Simulation summary

Task: estimate the a collision-limit estimate on CCSD(T)//PBE0-D3(BJ) result for the gas-phase reaction BH3(NH3) → BH3 + NH3 (remark: not checked against measurements).
Answer: log10 of an upper bound on the high-pressure rate constant in s⁻¹ (200 °C) 5.0, log10 of an upper bound on the high-pressure rate constant in s⁻¹ (300 °C) 7.2 and log10 of an upper bound on the high-pressure rate constant in s⁻¹ (400 °C) 8.7

Task: estimate the r2SCAN with semicore states result for a Ga atom (bonded to 5 O at 1.86 to 2.07 Å) in amorphous 1:2:1 indium-gallium-zinc oxide (pristine structure from quench run 4) (remark: such values missed their lab check; a learned potential made the glass).
Answer: quadrupole coupling C_Q of ⁷¹Ga 10.0 MHz